Calculated properties

formula	space group	case	theory	remark	result
WTiMo2S8	Pmm2	-	r2SCAN+D3(BJ)	-	length of lattice vector a 3.196 Å; b-axis lattice constant 12.18 Å; unit-cell parameter c 5.574 Å
Pd14CuBi	Amm2	neutral Cu antisite on the Pd site (site 1 of 7), 32-atom cell, from the pure elements	AM05	doubtful: it includes the strain energy of another functional's geometry	E_form -0.07 eV
TaN(110) surface	I41md	17.4 Å film	LDA	doubtful: it includes the strain energy of another functional's geometry	surface energy σ 3.53 J/m^2
Sr2Au3Zn4Sn	P-4m2	neutral Au vacancy (4-fold site), 30-atom cell, from the pure elements	GGA-PBEsol	-	E_form 1.22 eV
HfRuCoAl	F-43m	Ga substituting for Al, 1 in 8	r²SCAN	-	average DOS within approximately ±0.4 eV of the Fermi level 0.163 states/eV per atom
Cd3ZnS3Se	Pmm2	-	HSE	-	calculated band gap 2.01 eV
HfTeH2	R3m	neutral H vacancy (site 1 of 2), 64-atom cell	r²SCAN	-	average displacement of first-nearest-neighbor atoms away from the defect site -0.302 Å; maximum displacement of a host atom from its unrelaxed position 0.655 Å
Ti10PtSb5	I422	neutral Ti vacancy (15-fold site), 32-atom cell	r²SCAN	-	average displacement of first-nearest-neighbor atoms away from the defect site 0.004 Å; maximum displacement of a host atom from its unrelaxed position 0.174 Å